Calculated properties

Calculations on Sr$_{2}$IrAgC (space group P4/mmm, no. 123) with r²SCAN yield a calculated density of 6.912 g/cm3, an average distance from each atom to its closest neighbor of 2.545 Å, an a-axis length of 5.517 Å, a c of 3.846 Å and an avg. NN distance at the Ag site (8 neighbors) of 3.363 Å.

Calculations on Ba$_{3}$Sr$_{2}$N$_{2}$S$_{2}$ (space group Cm, no. 8) with r2SCAN+SOC (remark: doubtful) yield a harmonic average of the effective mass of holes over crystal directions of 2.360 m0.

With GGA-PBEsol, we obtain for PbGe$_{3}$ (space group R$\bar{3}$m, no. 166) an average volume per atom of 27.1 Å³/atom.

Calculations on HfPdCuGe$_{2}$ (space group I$\bar{4}$m2, no. 119) with GGA-PBEsol yield a DOS within ~0.2 eV of E$_{F}$ of 0.263 states/eV per atom, an isotropic shear modulus μ (Hill approximation) of 40.59 GPa, an isotropic Young's modulus in the Voigt–Reuss–Hill (VRH) scheme of 111.9 GPa, a single-crystal elastic constant C11 of 172.2 GPa, a single-crystal elastic constant C12 of 145.3 GPa and a single-crystal elastic constant C13 of 129.3 GPa.

Calculations on CuAl (space group P6/mmm) with r²SCAN yield a calculated density of 5.051 g/cm3, an average distance from each atom to its closest neighbor of 2.503 Å, an a-axis length of 4.982 Å, a c of 4.154 Å and an avg. NN distance at the Cu site (10 neighbors) of 2.505 Å. In the lab, CuAl (η, C2/m) shows a density of 5.31 g/cm³.

Calculations on Cu2HgPbSe4 (space group I-42m) with HSE06 yield a calculated electronic band gap of 0.00 eV.

With GGA-PBEsol, we obtain for MnCoNiMg (space group F$\bar{4}$3m, no. 216) an E$_{form}$ of 0.05 eV per atom.

Calculations on BaAuO2 (space group P63/mmc) (+3.38% shear strain between [0001] and [11-20]) with HISS yield a DOS within ~0.2 eV of E$_{F}$ of 1.444 states/eV per atom, a strain energy of 0.708 meV atom⁻¹ and a τ$_{shear}$ of 0.290 GPa.